DFT results

compound; system; method; remark; result
amorphous SiO2 with 4.1 OH per nm²; reaction O-H* + Mo(NtBu)2(NMe2)2 → O-Mo(NtBu)(NHtBu)(NMe2)2* (Mo(NtBu)2(NMe2)2 = bis(tert-butylimido)bis(dimethylamido)molybdenum), 1.45 nm² cell; HSE06-D3(BJ)//r²SCAN+rVV10; "r2SCAN+rVV10 missed its lab check on barriers; a lower path may exist; one patch of a glass that a learned potential made; the reference surface relaxed to a lower form; the slab has a lower form"; ΔETS (vs. separated reactants) -1.30 eV
amorphous InGaZnO4 of low density (5.24 g/cm³); "O atom (neighbours Zn at 1.96 Å (which has 4 O), Ga at 1.97 Å (4 O), Zn at 2.12 Å (3 O), In at 2.32 Å (4 O); 3.11 Å from the defect) at an O vacancy (charge +1; the missing O was bonded to 1 In and 3 Zn; nearest metals In at 1.9 Å, Zn at 2.3 Å, Zn at 2.3 Å, Zn at 2.5 Å and Ga at 3.8 Å)"; r²SCAN; "not checked against measurements; a learned potential made the glass; this form is never the stable one in HSE06"; "¹⁷O isotropic hyperfine coupling constant -121 MHz; principal ¹⁷O hyperfine coupling constant of smallest magnitude -106 MHz; oxygen-17 principal hyperfine parameter A of intermediate magnitude -106 MHz; ¹⁷O hyperfine coupling Azz (largest-magnitude principal value) -151 MHz"
conversion of Al(CH3CH(CH2)CH3)2* and TiI4* to Al(CH3CH(CH2)CH3)2I* and TiI3* on aluminum-terminated γ-TiAl(110); -; rev-vdW-DF2; "this method missed its lab check; an adsorbed state has a lower form, perhaps behind a barrier; the program warned about an electronic state; close to its periodic image, so may depend on the cell's size; a lower minimum lies just before the saddle; no saddle was found on the path; the top lies below the separated reactants or products"; proposed-path barrier height with the reactants adsorbed far apart as the zero of energy -1.44 eV
gas-phase dissociative ionization e⁻ + MoCpBr → MoCp⁺ + Br + 2 e⁻; -; PBE0-D3(BJ)//ωB97X-D3(BJ); not checked against measurements; Eth (thermochemical, 0 K) 10.47 eV
Pt/1H-MoSe2 free-standing monolayer with a four-Se vacancy cluster made of two adjacent empty columns (one Pt atom); initial adsorption site, periodic layer of 77 atoms per supercell; HSE06+rVV10 on r²SCAN+rVV10 geometries; -; "ε_HOMO relative to E_vac on the atom's side -5.63 eV; energy of the lowest unoccupied state referenced to the atom-side vacuum level -4.68 eV"
process MoHF2(g) + e⁻ → MoF2(g) + H⁺(g) + 2e⁻; -; ωB97M-V//ωB97X-D3(BJ); not checked against measurements; Eth (thermochemical, 0 K) 16.16 eV
the fcc Cu(111) / 3 Cl atoms per nm² / fcc Cu(111) junction; listed from the bottom up, close-packed rows parallel, the two leads aligned; PBEsol + Landauer transport; "the same calculation in r2SCAN missed its lab check on sharp joins of pure metals; an idealized interface"; "resistance-area product 0.374 fΩ m²; 1 − T̄ (T̄ = mean electron transmission probability) 29.4 %; area-normalized Landauer conductance 0.7871 ×10¹⁵ S/m²"
trimethyl(pyrrolidino)silane adsorbed on bare monoclinic WO3(001); coverage 0.92 per nm², intact; r²SCAN+rVV10; "the gap nearly closes, so it's sensitive to the cell and method; at best metastable, as a reacted form is lower in r2SCAN+rVV10"; "adsorbate charge state from Bader charge analysis (net charge, electron gain negative) 0.43 e; ΔE_vac on adsorption -1.55 eV; unsigned net spin moment of the adsorbate by Hirshfeld population analysis 0.39 μ_B"